Simulation summary

a-InGaZnO$_4$ at a low density of 4.75 g/cm³, Ga atom (bonded to 4 O; 3.53 Å from the defect) at an O vacancy holding one H (charge +1; as H on metal; the missing O was bonded to 1 In, 2 Ga and 1 Zn; nearest metals Ga at 1.9 Å, Ga at 2.2 Å, In at 2.3 Å, Zn at 2.5 Å and Ga at 3.0 Å)
functional: r2SCAN
remark: such values missed their lab check; a learned potential made the glass
⁷¹Ga quadrupolar coupling constant C_Q: 10.2 MHz
electric field gradient asymmetry parameter: 0.56